Simulation summary

Al8SbAs7 in F-43m, No. 216, Se_As, an ordered alloy, on the 24g site with 4 Al neighbours at a mean 2.47 Å, in the growth that favours it most, with chemical potentials relative to the elements of -1.68 eV for Se and -1.25 eV for As
functional: r²SCAN with HSE06 band edges
remark: not checked against measurements
formation energy E_f of the defect with charge +1 for a Fermi level at the top of the valence band: -0.76 eV
formation energy E_f of the defect with charge -1 for a Fermi level at the top of the valence band: 3.06 eV
formation energy ΔEf with the Fermi level at the center of the bandgap: 0.07 eV

Al3GaP4 in P-43m, No. 215, Ca_Ga, an ordered alloy, with the pure elements as reservoirs
functional: HSE
remark: not converged with the cell's size; not checked against measurements
formation energy E_f of the defect with charge 0 for a Fermi level at the top of the valence band: 1.49 eV